| Compound | System | Theory | Remark | Change in the cell's dipole moment on adsorption (positive if its positive end points outward) [e Å] | Zero-point correction to the adsorption energy [eV] | Harmonic entropy of adsorption (250 °C, 1 bar) [J/(mol K)] |
|---|---|---|---|---|---|---|
| amorphous WO3 with 4.1 OH per nm² (a model of tungsten's native oxide), carrying the product of O-H* + Ru(EtCp)(dmpd) → O-Ru(EtCp)* + Hdmpd | H2 adsorbed, 1.46 nm² cell | r2SCAN+rVV10 | one patch of a glass that a learned potential made; the precursor's own reaction is doubtful | 0.19 | 0.15 | -122 |